{"formula": "the coincidence interface of Rh(111) with N-terminated WC-type TaN(0001)", "case": "matched at 16:13 surface cells, rotated by 13.9°, TaN strained by 1.5% and 1.5%", "xc": "PBEsol", "remark": "not checked against measurements; an idealized interface", "work of cleaving inside the Rh, leaving its interfacial layer attached [J/m²]": 4.81}
{"formula": "coincidence interface of Rh(111) with N-terminated TiN(111)", "case": "16:13 surface unit cells, twist angle 13.9°, in-plane strain in TiN of -0.4% and -0.4%", "xc": "RPBE", "remark": "not checked against measurements; an idealized interface", "work of cleaving inside the Rh, leaving its interfacial layer attached [J/m²]": 3.56}